DFT results

Compound, Space group, Case, Method, Remark, Energy of formation [eV per atom]
Ag₂CdSnSTe₃, "Cm, monoclinic", "Cm ordering, 50% unlike pairs", r2SCAN meta-GGA, -, -0.30
LaHfP₂, "R3̄m, rhombohedral", -, r²SCAN-L, -, -1.55
SnPt₄S₇Se₃, "P3m1, trigonal", -, DFT-LDA, doubtful: it includes the strain energy of another functional's geometry, -0.47
Sr₃RuS₆, "R3̄c, rhombohedral", -, r²SCAN-L, doubtful: it includes the strain energy of another functional's geometry, -1.27
AuSn₂Te₃, "Immm, orthorhombic", -, DFT-LDA, doubtful: it includes the strain energy of another functional's geometry, -0.15
In3Te2S2, C2/m, -, GGA-PBEsol, -, -0.38
Ti3MoRu2, P4/mmm, -, GAM, -, -0.46
Sn₃VSe₃Te₅, "P3m1, trigonal", -, rev-vdW-DF2, -, -0.12
Pb₃CdS₄, "I4/mmm, tetragonal", -, HSE06 hybrid DFT, doubtful: it includes the strain energy of another functional's geometry, -0.53
BaSrMg₅Cd₅, "Pmmm, orthorhombic", -, r2SCAN meta-GGA, -, -0.23
PdInSn, "R3m, rhombohedral", -, r2SCAN meta-GGA, -, -0.19
MgCdZn₅O₇, "R3m, rhombohedral", -, r2SCAN meta-GGA, doubtful: it includes the strain energy of another functional's geometry, -1.74
ZrTi₂SnS₈, "P2, monoclinic", -, rev-vdW-DF2, -, -1.23
GeBiSbSe₄, "Pm, monoclinic", "Pm ordering, 67% unlike pairs", r²SCAN+rVV10, -, -0.28
Nb₂Cr₄Mo₃, "P3̄m1, trigonal", -, SevenNet-0 (machine-learned potential), -, -0.03
Hf₃GeO, "Cmcm, orthorhombic", -, r2SCAN meta-GGA, -, -1.50